With transition-state theory on r2SCAN+rVV10 (no better than guessing on published processes), we obtain for the initial uptake of bis(cyclopentadienyl)dihydridomolybdenum with no inhibitor on NH2/NH-terminated a-Si3N4 (4.3 and 4.3 nm⁻², respectively) versus OH-terminated a-SiO2 (4.1 nm⁻²) (P_prec = 10 Pa) (remark: this method missed its lab check on sticking probabilities; first steps on ideal surfaces, not a film's selectivity; one patch of a glass that a learned potential made; the slab has a lower form; this approach missed its lab check on selectivity; uptake on SiO2 may be too high) a log10[uptake rate on Si3N4 / uptake rate on SiO2] at 350 °C of -10.1.
Calculations on the reaction Hf(MeCp)2Me(OMe) → Hf(MeCp)2(OMe)* + Me* (Hf(MeCp)2Me(OMe) = methoxo(methyl)bis(methylcyclopentadienyl)hafnium) at a full inhibitor layer of butanethiol (bound by BuSH → C4H9S* + ½ H2; 5.7 per nm²), less one molecule per cell, on clean Ru(0001) (A = 1.57 nm², P = 10 Pa) with transition-state theory on r2SCAN+rVV10 (remark: not checked against measurements; from a constrained structure, not a true saddle; with estimated vibrations) yield a log₁₀ of the Arrhenius prefactor for the surface reaction starting from the adsorbed state, in s⁻¹, at 250 °C of 10.4 and a lg(k/s⁻¹) for the reaction starting from the adsorbed state, 250 °C of -11.9.